Calculated properties

| compound | space group | functional | result |
|---|---|---|---|
| Ag2PuF6 | Immm | r2SCAN+U | spontaneous magnetization 0.34 T |
| Mg6Ir5Zn | Cmmm | r²SCAN | N(EF) with SOC 0.45 per eV per atom; cohesive energy including spin-orbit coupling 3.94 eV per atom |
| CaN2 | I4/mmm | r²SCAN | N 2p electron count per atom (filled states) 3.7; centroid of the occupied N 2p PDOS (EF = 0) -5.85 eV |
| Na2CdSnSe2S2 | C2 | r2SCAN+rVV10 | density of states effective mass for electrons 0.34 mₑ; effective density of states in the conduction band at 300 K 5.1e+18 per cm³; energy difference between the first and second conduction bands 0.91 eV; hole eff. mass 1.5 mₑ; DOS effective mass m*_DOS (holes) 3.9 mₑ; effective density of states at the valence band edge at 300 K 1.9e+20 per cm³ |
| Sr2Ca6IrAg | Fm-3m | r²SCAN | main component Vzz of the EFG tensor at Sr 0.00 ×10²¹ V/m²; main component Vzz of the EFG tensor at Ca -3.78 ×10²¹ V/m²; η of the EFG at Ca 0.00; Ca quadrupolar coupling magnitude 3.73 MHz; highest ν_NQR(Ca) 0.799 MHz; main component Vzz of the EFG tensor at Ir 0.00 ×10²¹ V/m² |
| Tl3Sc2CrTe6 | C2/m | r2SCAN+rVV10 | worst-axis resistivity scaling figure of merit ρ0 × λ 323 ×10⁻¹⁶ Ω m²; spin polarization of the current 17 % |
| Ru2CuZn | P4mm | r²SCAN | absorptive part of the interband relative permittivity at 3 eV 28; absorptive part of the interband relative permittivity at 5 eV 6.7 |
| La6NiAg | I4/mmm | r²SCAN | shortest La–Ag bond length 3.20 Å; shortest La–Ni bond length 3.20 Å; minimum La–La interatomic distance 3.55 Å |
| Mo3Cr3Si2 | R32 | r²SCAN | absorptive part of the interband relative permittivity at 3 eV 25; absorptive part of the interband relative permittivity at 5 eV 11 |
| La3N2Se | P-3m1 | r²SCAN | elastic tensor component C11 169 GPa; elastic tensor component C12 71.8 GPa; elastic tensor component C13 70.5 GPa; elastic tensor component C33 181 GPa; elastic tensor component C44 62.6 GPa; elastic tensor component C14 8.7 GPa |
| W3FeB4 | Pmm2 | r²SCAN | absolute local spin moment on Fe including SOC 2.41 μ_B |
| NaH5P2O6 | Cc | r²SCAN | shortest H–O bond length 1.01 Å; shortest H–P bond length 1.39 Å; shortest P–O bond length 1.50 Å; shortest Na–O bond length 2.36 Å |
| YbCo2Si2 | I4/mmm | r²SCAN | slope of ln(magnetic moment) vs. ln(volume) -1.89; bulk modulus 141 GPa |
| Mg3RhCu2 | P4/mmm | r²SCAN | unscreened Drude plasma energy 6.54 eV; minimum Drude plasma frequency over polarization directions 6.33 eV; lowest-energy plasmon 14.28 eV; LSPR quality factor −ε′/ε″ (λ = 633 nm) 1.4; fraction of incident sunlight absorbed by an opaque specimen 24 %; visible transmittance T_vis at a film thickness of 10 nm 34 % |
| Sc4CI2Br3 | C2/m | r2SCAN+rVV10 | shortest Sc–C bond length 2.20 Å; shortest Sc–Br bond length 2.69 Å; shortest Sc–I bond length 2.89 Å |
| BaAu2SnSe4 | Ama2 | r2SCAN+rVV10 | main component Vzz of the EFG tensor at Ba 6.08 ×10²¹ V/m²; η of the EFG at Ba 0.79; Ba quadrupolar coupling magnitude 34.7 MHz; highest ν_NQR(Ba) 19.1 MHz; main component Vzz of the EFG tensor at Sn -9.18 ×10²¹ V/m²; η of the EFG at Sn 0.80 |
| CuMgZn2Se4 | I-42m | r²SCAN | shear modulus 15.5 GPa; modulus of elasticity 42.9 GPa; Poisson's ratio σ 0.38; density 4.82 g/cm^3; bulk modulus 61.2 GPa; universal elastic anisotropy index 1.6 |
| Li2ZnGeF6 | R3 | r2SCAN + SOC | spin splitting of the valence band 2 meV; conduction-electron spin splitting 0.00 meV |
| Pt9ZnIn2 | P4/mmm | r²SCAN | average interband contribution to Im(ε) in the 800–2500 nm range 28 |
| Mg3NiRu2Sn3 | P-62m | r²SCAN | main component Vzz of the EFG tensor at Mg 1.05 ×10²¹ V/m²; η of the EFG at Mg 0.91; Mg quadrupolar coupling magnitude 5.06 MHz; highest ν_NQR(Mg) 1.36 MHz; main component Vzz of the EFG tensor at Ni 4.70 ×10²¹ V/m²; η of the EFG at Ni 0.00 |
| Ba2Nd2Fe4O11 | Cmmm | r2SCAN+U | bulk modulus B0 159 GPa |
| YAgAuIn | F-43m | r²SCAN | volume per atom 21 A^3/atom |
| Sr3Al2ZrO9 | P-3m1 | r²SCAN | unscreened Drude plasma energy 1.90 eV; minimum Drude plasma frequency over polarization directions 1.61 eV; lowest-energy plasmon 1.42 eV; width of the transparent region above the plasmon frequency 4.45 eV; fraction of incident sunlight absorbed by an opaque specimen 71 %; visible transmittance T_vis at a film thickness of 10 nm 95 % |
| FrFePO4·6H2O | Imm2 | r2SCAN+U | E_f -1.4 eV per atom |
| Cr4GeTe8 | F-43m | r2SCAN+rVV10 | main component Vzz of the EFG tensor at Cr -1.10 ×10²¹ V/m²; η of the EFG at Cr 0.02; Cr quadrupolar coupling magnitude 4.00 MHz; highest ν_NQR(Cr) 2.00 MHz; main component Vzz of the EFG tensor at Ge 0.00 ×10²¹ V/m² |
| Mg2ZnIrO6 | R3 | r²SCAN | CBM effective mass 2.10 mₑ |
| SrFeRhO6 | P312 | r2SCAN+U | energy separation to the next valence band of the same spin 0.23 eV |
| Cu2CdI4 | P-42m | r2SCAN+rVV10 shifted to the HSE06 gap | calculated blueshift of the absorption onset from the bandgap 0.03 eV; direct optical absorption onset E_onset at 10 μm⁻¹ 3.54 eV; α at 589 nm (direct transitions only) 0.00 per μm; theoretical maximum power conversion efficiency of a 0.5 μm thick solar cell from direct absorption 12.5 % |
| TmPdSn | Pnma | r²SCAN | absorption cross section per unit volume of a small sphere in water from 400 to 700 nm 19 μm²/μm³; absorption cross section per unit volume of a small sphere in water from 700 to 1350 nm 7.4 μm²/μm³ |
| Ca3Au8Sb | R3m | r²SCAN | reflectance at 450 nm 54 %; reflectance at 550 nm 55 %; reflectance at 633 nm 61 %; reflectance at 650 nm 62 % |
| ScMgNi2 | Fm-3m | r²SCAN | E_f -0.3 eV per atom |
| Pd2Au7 | P-31m | r²SCAN | DOS at the Fermi level 0.31 per eV per atom |